First-principles data

* Pd2PtAg2 (space group R-3m): r2SCAN absorption of a small sphere in water (400 to 700 nm) 19 μm²/μm³, absorption of a small sphere in water (700 to 1350 nm) 3.3 μm²/μm³
* Ba2MgReN4 (space group P2_1/m): r2SCAN absorption of a small sphere in water (400 to 700 nm) 3.4 μm²/μm³, absorption of a small sphere in water (700 to 1350 nm) 12 μm²/μm³